First-principles data

PBE run on HfVCo7 [Cmme] finished: formation enthalpy = -0.1 eV atom⁻¹
PET-OMAD-S (machine-learned potential) run on ordered Al0.5In0.5N [P4/mmm] finished: formation enthalpy = -0.4 eV atom⁻¹
PBE+D3(BJ) run on TaSnSe4 [P-6m2] finished: formation enthalpy = -0.4 eV atom⁻¹
r2SCAN run on Hf3GeO8 [Pm-3m] finished: formation enthalpy = -3.1 eV atom⁻¹
LDA run on TaAlF5 [Immm] finished: formation enthalpy = -2.7 eV atom⁻¹
LDA run on Ta3Ni4 [R-3] (remark: doubtful: it includes the strain energy of another functional's geometry) finished: formation enthalpy = -0.2 eV atom⁻¹
PBE run on ZrGeSi2O8 [Imm2] finished: formation enthalpy = -2.3 eV atom⁻¹
PBE+U run on Cs2AgMn3F12 [R-3m] finished: formation enthalpy = -2.7 eV atom⁻¹